With DD-r2SCANH with spin-orbit coupling, we obtain for RbInS2 (I4/mcm) an energy by which the lowest direct gap exceeds the band gap with the DD-r2SCANH functional of 0.00 eV.
Calculations on ZrTiSi (P-62m) with DFT-PBE yield an average volume per atom of 18 Å3/atom.